First-principles data

At the DFT-PBEsol level, rhombohedral In₂GaAlO₆ [R3] ((112̄0) in-plane biaxial strain of +1.5%) shows a volume of 10.8 Å³/atom.

At the EAM (force field) level, orthorhombic Fe₃PtNi₈ [Pmmm] ((100) in-plane biaxial strain of -1.5%) shows a volume of 11.1 Å³/atom.

According to SevenNet-0 (machine-learned potential), rock-salt HfC [Fm-3m] (-1% biaxial strain in the (001) plane) (remark: without LO-TO splitting) has a maximum zone-center phonon frequency (no LO-TO splitting) of 399 cm-1.

At the DFT-PBEsol level, A15 Zr₃Sn [Pm3̄n] (remark: without LO-TO splitting) shows a maximum zone-center phonon frequency (no LO-TO splitting) of 230 cm-1.

According to PBE+D3(BJ), VCl2 [C2/m] (+2.25% biaxial strain in the (001) plane) has a largest local spin magnetic moment μ_spin of 2.407 μ_B, a strain energy of 3.800 meV/atom and a half-trace of the in-plane stress tensor (compression negative) of 1.664 GPa.

According to GFN1-xTB (tight binding), rhombohedral Ti₂CN [R3̄m] ((0001) in-plane biaxial strain of +2.25%) has a volume of 9.8 Å³/atom.

According to DFT (LDA), monoclinic MgHgSe₂ [Pm] ((001) in-plane biaxial strain of +1%) has a hole eff. mass (directional harmonic avg.) of 0.461 m0.

According to rigid-ion Morse (force field), monoclinic MgZn₃O₄ [Pm] (6 GPa) has a volume of 11.3 Å³/atom.

At the DFT-PBEsol level, monoclinic LiYO2 [P21/c] (-3.6% uniaxial strain along [010], other dimensions held) (remark: doubtful) shows a hole eff. mass (directional harmonic avg.) of 1.442 m0.

At the hybrid DFT (HSE06) level, a sheet of Hf3TiSe8 (+1% uniaxial strain in its plane, at right angles to a shortest lattice vector) shows a conduction band minimum below the vacuum level of 5.01 eV.

According to WC, rhombohedral YScO₃ [R3̄c] (remark: doubtful: it includes the strain energy of another functional's geometry) has a ΔHf of -3.76 eV/atom.

According to MACE-MPA-0 (machine-learned potential), PdCoSi2 [P4/mmm] (remark: doubtful: it relaxed to a cell whose proportions differ from the given one's by over 8%) has a second-order elastic constant C44 of 1.85 GPa and a VRH Poisson's ratio of 0.460.

At the vdW-DF-C09 level, tetragonal CdCuO₂ [P4mm] (same cell size and shape as CdSnO₂) (remark: doubtful) shows an electronic DOS in a window of about ±0.2 eV centered on the Fermi energy of 0.285 states/eV per atom.

According to PET-OMat-S (machine-learned potential), hexagonal CaZn₉Co₂ [P6/mmm] (remark: doubtful: it relaxed to a cell whose proportions differ from the given one's by over 8%) has a second-order elastic constant C44 of 37.74 GPa, a VRH Poisson's ratio of 0.302, a polycrystalline longitudinal sound velocity of 3.599 km s⁻¹, a transverse sound velocity vt of the polycrystalline aggregate of 1.917 km s⁻¹ and a ΘD (elastic) of 253.4 K.

According to r2SCAN+rVV10, cubic CoPt [Pm3̄m] has a total magnetic moment per atom of 1.21 Bohr magnetons per atom. In the lab, CoPt (tetragonal, P4/mmm) shows a saturation moment per atom of 1.18 μB (low temperature).

According to Stillinger-Weber (force field), CdZnSSe [Pmm2] (+1.6% uniaxial strain along [001], other dimensions held) has a strain energy of 1.988 meV/atom and a uniaxial stress σ (positive in tension) of 1.673 GPa.